Calculations on monoclinic Cu2NiV2O8 (P21/c) (temperature: 300) with Boltzmann equation in r2SCAN (remark: without scattering by spins) yield an orientationally averaged κ_lat at 300 K from r2SCAN of 6.08 W/mK, a smallest principal value of the lattice thermal conductivity tensor at 300 K from the Boltzmann transport equation with r²SCAN of 3.64 W/mK and a max-to-min anisotropy ratio of the phonon thermal conductivity at 300 K from r²SCAN BTE calculations of 2.01.
Calculations on triclinic Cu2GeO3 (P-1) with r2SCAN yield a bulk modulus K of 85 GPa.